Calculated properties

| Compound | Space group | Case | Method | Remark | Formation enthalpy [eV] |
|---|---|---|---|---|---|
| Nb2Cr | No. 139 | neutral chromium vacancy (VCr), 27-atom cell, Cr-rich | PBEsol | - | 1.9 |
| Ta2WV3C6 | No. 12 | neutral vanadium vacancy (Vac_{V}) (site 1 of 2), 24-atom cell, from the pure elements | rev-vdW-DF2 | doubtful: it includes the strain energy of another functional's geometry | 4.4 |
| Ca2TiO4 | No. 70 | neutral xenon interstitial (Xe_{i}), 28-atom cell, from the pure elements | LDA | doubtful: it includes the strain energy of another functional's geometry | 3.2 |
| Ga2Al3PAs4 | No. 160 | neutral aluminum antisite on the phosphorus site (AlP), 70-atom cell, from the pure elements | PBEsol | - | 2.9 |
| alpha′-aluminum trihydride | - | neutral hydrogen vacancy (VH) (site 4 of 4), 72-atom cell, Al-rich | PBEsol+D3(BJ) | doubtful: it includes the strain energy of another functional's geometry | 1.4 |
| Ta2Fe3Sn | No. 194 | neutral tantalum vacancy (VTa), 36-atom cell, from the pure elements | PBEsol | - | 2.5 |
| dinickel diphosphate | No. 12 | neutral oxygen vacancy (VO) (site 3 of 3), 33-atom cell, from the pure elements | r²SCAN+rVV10 | not the ground state; doubtful: it includes the strain energy of another functional's geometry | 4.5 |
| Li2TaNbO6 | No. 25 | neutral oxygen vacancy (VO) (next to 2 Li and 2 Nb), 40-atom cell, from the pure elements | PBEsol | - | 5.6 |
| Si4C | No. 12 | neutral silicon vacancy (VSi) (site 2 of 4), 30-atom cell, Si-rich | WC | doubtful: it includes the strain energy of another functional's geometry | 2.1 |
| Fe2Pt9Zn | No. 123 | neutral iron antisite on the platinum site (FePt) (site 1 of 4), 48-atom cell, from the pure elements | r²SCAN | - | -0.3 |
| Ti2WMoS8 | No. 25 | neutral sulfur vacancy (VS) (next to 2 Mo and 1 Ti), 24-atom cell, from the pure elements | optB88-vdW | doubtful: it includes the strain energy of another functional's geometry | 2.6 |
| MgRu2Ge2 | No. 127 | neutral magnesium antisite on the ruthenium site (MgRu), 30-atom cell, from the pure elements | PBEsol | - | 1.2 |
| Pd2AgB | No. 160 | neutral nitrogen interstitial (N_{i}), 28-atom cell, from the pure elements | BEEF-vdW | doubtful: it includes the strain energy of another functional's geometry | 1.9 |
| HfTi2C3 | No. 139 | neutral hafnium vacancy (VHf), 30-atom cell, from the pure elements | r²SCAN+D3(BJ)+SOC | - | 9.7 |
| Zr5Sb3 | No. 193 | neutral zirconium interstitial (Zr_{i}), 32-atom cell, Zr-rich | TPSS | doubtful: it includes the strain energy of another functional's geometry | 1.2 |
| SnAl2O4 | No. 40 | neutral copper interstitial (Cu_{i}), 42-atom cell, from the pure elements | r²SCAN | - | 3.2 |
| Tl2SnTe5 | Fmmm | neutral Te-on-Tl antisite (next to 12 Te and 2 Tl), 32-atom cell, from the pure elements | r²SCAN | - | 2.1 |
| Y10Ga3Bi3 | P-62m | neutral Ar interstitial, 32-atom cell, from the pure elements | r²SCAN | - | 2.5 |
| Zr5ZnSb3 | No. 193 | neutral zirconium antisite on the zinc site (ZrZn), 36-atom cell, from the pure elements | rMS-RPBEl | doubtful: it includes the strain energy of another functional's geometry | 2.8 |
| Ga3S4 | No. 141 | neutral hydrogen interstitial (H_{i}), 28-atom cell, S-rich | HSE06 | doubtful: it includes the strain energy of another functional's geometry | 0.5 |
| Sn5S6Se4 | No. 156 | neutral tin vacancy (VSn) (site 2 of 5), 45-atom cell, from the pure elements | SOGGA | doubtful: it includes the strain energy of another functional's geometry | 2.9 |
| TiTaMo2Co12 | No. 187 | neutral titanium antisite on the molybdenum site (TiMo), 48-atom cell, from the pure elements | PBEsol | - | -0.7 |
| Sb4Se3 | No. 166 | neutral selenium vacancy (VSe) (3-fold site), 28-atom cell, Se-rich | SevenNet-0 (machine-learned potential) | doubtful: it includes the strain energy of another functional's geometry | 1.1 |
| HfRhNiSn | F-43m | neutral Ni-on-Sn antisite, 32-atom cell, from the pure elements | HSE06 | doubtful: it includes the strain energy of another functional's geometry | 1.7 |